Simulation summary

SnCdSSe (Pmmn)
functional: MS0
V/N: 24 A^3/atom

WLiRbO₄ (#173)
functional: PBEsol
m_e*: 0.62 m_0

Cu₆Pt₅Ni₃Co₂ (#1), ordered P1 structure with 47% unlike-atom pairs
functional: HSE06
remark: doubtful: it includes the strain energy of another functional's geometry
energy per atom referenced to the P1-ordered phase with 59% unlike pairs: 32.72 meV per atom

Ti₂HfN₃ (#12), +0.5% isotropic strain within the (010) plane
functional: PBEsol
density of electronic states g(E) within roughly 0.4 eV on either side of the Fermi level: 0.387 states/eV per atom
elastic strain energy: 0.978 meV per atom
⟨σ_∥⟩ (tension positive): 3.213 GPa

RhCu₂F₆ (#148)
functional: r2SCAN+D3(BJ)
remark: without LO-TO splitting
top zone-centre optical mode: 504 cm^-1

AlB2-type MoB₂, uniaxial [11̄00] strain of +1%
functional: LDA
calculated E_gap: 0.0 eV
experiment: unstrained MoB2 (hexagonal, P6/mmm): band gap 0 eV (metallic, no gap)

Pd₃Cu₅Ni (#44)
functional: SevenNet-0 (machine-learned potential)
ΔE_f: -0.1 eV per atom

Al₃InN₂Sb₂ (#35)
functional: PET-OMAD-S (machine-learned potential)
frequency of the lowest Γ-point optical mode (negative values denote imaginary frequencies): 66.20 cm^-1